compound	case	theory	remark	result
gaseous HfOF2	name: difluorooxohafnium	ωB97M-V//ωB97X-D3(BJ)	not checked against measurements	vertical ionization energy 10.98 eV; adiabatic ionization energy 10.18 eV; vertical electron affinity 1.80 eV; adiabatic electron affinity 1.86 eV; anion vertical detachment energy 2.01 eV
gaseous BMe2(NHtBu)	name: (tert-butylamino)dimethylborane	r2SCAN-D4//ωB97X-D3(BJ)	this method's mean absolute error is over its lab check's limit	vertical ionization energy 8.97 eV
gaseous InF3(py)	name: trifluoro(pyridine)indium	PBE0-D3(BJ)//ωB97X-D3(BJ)	not checked against measurements	vertical ionization energy 10.93 eV; adiabatic ionization energy (the cation is in loosely held pieces) 10.23 eV; vertical electron affinity 0.82 eV; adiabatic electron affinity 1.37 eV; anion vertical detachment energy 1.76 eV
gaseous PO(OH)	name: hydroxooxophosphorus	PBE0-D3(BJ)//ωB97X-D3(BJ)	not checked against measurements	vertical ionization energy 11.08 eV; adiabatic ionization energy 10.80 eV; adiabatic electron affinity 0.44 eV; anion vertical detachment energy 0.72 eV
gaseous GeMe3(OH)	name: hydroxytrimethylgermane	CCSD(T)//ωB97X-D3(BJ)	not checked against measurements	vertical ionization energy 10.08 eV; adiabatic ionization energy 9.26 eV
gaseous SiH2(OH)	name: dihydrido(hydroxo)silicon	ωB97M-V//ωB97X-D3(BJ)	not checked against measurements	vertical ionization energy 8.19 eV; adiabatic ionization energy 7.17 eV; vertical electron affinity 0.57 eV; adiabatic electron affinity 1.24 eV; anion vertical detachment energy 1.92 eV
gaseous c-C4H7F	name: fluorocyclobutane	r2SCAN-D4//ωB97X-D3(BJ)	this method's mean absolute error is over its lab check's limit	vertical ionization energy 10.63 eV
gaseous GaCl3(CO)	name: carbonyltrichlorogallium	ωB97M-V//ωB97X-D3(BJ)	not checked against measurements	vertical ionization energy 11.58 eV; adiabatic ionization energy 10.81 eV; vertical electron affinity 0.12 eV; adiabatic electron affinity 1.82 eV; anion vertical detachment energy 3.07 eV
gaseous SnOBr2	name: dibromooxotin	r2SCAN-D4//ωB97X-D3(BJ)	not checked against measurements	vertical ionization energy 9.92 eV; adiabatic ionization energy 9.49 eV; vertical electron affinity 1.77 eV; adiabatic electron affinity 3.11 eV; anion vertical detachment energy 3.89 eV
gaseous Zn(NH2)	name: amidozinc	ωB97M-V//ωB97X-D3(BJ)	not checked against measurements	vertical ionization energy 8.02 eV; adiabatic ionization energy 7.97 eV; vertical electron affinity 1.11 eV; adiabatic electron affinity 1.21 eV; anion vertical detachment energy 1.30 eV
gaseous SiCl2(NCO)	name: dichloro(isocyanato)silicon	r2SCAN-D4//ωB97X-D3(BJ)	not checked against measurements	vertical ionization energy 8.96 eV; adiabatic ionization energy 7.76 eV; vertical electron affinity 1.67 eV; adiabatic electron affinity 2.66 eV; anion vertical detachment energy 3.50 eV
gaseous NiCl2(OMe2)	name: dichloro(dimethyl ether)nickel	r2SCAN-D4//ωB97X-D3(BJ)	not checked against measurements	vertical ionization energy 9.40 eV; vertical electron affinity 1.82 eV; adiabatic electron affinity (the anion is in loosely held pieces) 2.05 eV; anion vertical detachment energy (the anion is in loosely held pieces) 2.96 eV
gaseous ZrCl3(OPh)	name: trichloro(phenoxo)zirconium	r2SCAN-D4//ωB97X-D3(BJ)	not checked against measurements	vertical ionization energy 8.76 eV; adiabatic ionization energy 8.34 eV; vertical electron affinity 0.61 eV; adiabatic electron affinity 1.28 eV; anion vertical detachment energy 2.08 eV
gaseous LuF	name: lutetium monofluoride	r2SCAN-D4//ωB97X-D3(BJ)	not checked against measurements	vertical ionization energy 6.95 eV; adiabatic ionization energy 6.90 eV
gaseous MoCpCl	name: chloro(cyclopentadienyl)molybdenum	PBE0-D3(BJ)//ωB97X-D3(BJ)	not checked against measurements	vertical ionization energy 6.67 eV; adiabatic ionization energy 6.50 eV; vertical electron affinity 0.68 eV; adiabatic electron affinity 0.74 eV; anion vertical detachment energy 0.73 eV
gaseous TaCl5(AsH3)	name: (arsine)pentachlorotantalum	ωB97M-V//ωB97X-D3(BJ)	not checked against measurements	vertical ionization energy 10.42 eV; vertical electron affinity 2.26 eV; adiabatic electron affinity 2.59 eV; anion vertical detachment energy 2.92 eV